DFT results

## clean (10-10) surface of β-Si3N4, Cl atom (in Cl2Zr; bonded to Zr) of reacted ZrCl4 (split into Cl2Zr (on N and Si) and 2 × Cl (on Si)), at a coverage of 0.76/nm²
r2SCAN ΔSCF on r2SCAN+rVV10 geometries results
remark: not checked against measurements; other products may be lower
ΔBE(Cl 2p3/2) vs. Cl bonded to Zr in ZrCl4(g): -0.99 eV
initial-state contribution to the Cl 2p3/2 core-level shift relative to Cl bonded to Zr in gas-phase ZrCl4: 0.22 eV
screening contribution to the Cl 2p3/2 binding energy shift with respect to Cl bound to Zr in gaseous ZrCl4: -1.21 eV